With a mean-field microkinetic model on rev-vdW-DF2 (worse than guessing on published processes), we obtain for thermal ALD of Mo on Mo(321) from Mo((CH3)3CN)2(N(CH3)2)2, then Al(CH3)3 (doses: 10 Pa for 2 s then 100 Pa for 10 s, with 5 s purges) (remark: this model missed its lab check; every site acts as a step edge in the model; the model has no sink for the precursor's carbon, so any that stays limits growth; saturation is unsure, as dense layers rebuild the surface; no growth of Mo, with solid C favoured; that may be false, as this functional puts deposition too far uphill) a net growth per cycle of molybdenum at a deposition temperature of 100 °C of 0.00 atoms/nm² and a net growth per cycle of molybdenum at a deposition temperature of 300 °C of 0.00 atoms/nm².